Computed values

Task: estimate the r²SCAN+rVV10 result for an isolated slab with 8 metal-atom layers built from bulk P42/nmc HfO₂ in the (112) orientation (planes indexed using lattice constants 3.6, 3.6, 5.2 Å, after adsorption of 1 NH₃ on each face of the 36 Å² cell) (remark: not checked against measurements; it may have no barrier to the lower form; sensitive to the arrangement of H; only metastable).
Answer: effective coordination number in cation layer 7 (counted from the face with the higher vacuum level) 6.1 and effective coordination number in cation layer 8 (counted from the face with the higher vacuum level) 5.7